DFT results

We ran r²SCAN on substitutional Mo on the Co site at the coincidence-site interface of Si-terminated CoSi2(111) and elemental Ru(0001) (one solute atom per 0.86 nm², matched at 7:13 surface cells, rotated by 5.2°, Ru strained by 2% and 2%) (remark: not checked against measurements; an idealized interface, with no sites tried inside the Ru; the conductor would break within itself first) and found that its free-surface segregation energy from its most stable form, off the lattice sites beside an empty Co site, in bulk CoSi2 (negative if bound) (solute on the Ru fracture surface) is 0.22 eV.